Calculated properties

The etch step (*O)SiF3 + CH3F(g) → *OCH3 + SiF4(g) (CH3F breaking the last Si-O back bond; once the site has reacted with 1 HF) on F-terminated α-quartz SiO2(0001) (9.7 F/nm²) (1.44 nm² cell) was studied in HSE06-D3(BJ)//r2SCAN+rVV10 with a CCSD(T) cluster correction (remark: not checked against measurements), where its E_ads of the reactant (negative if bound) equals -0.21 eV.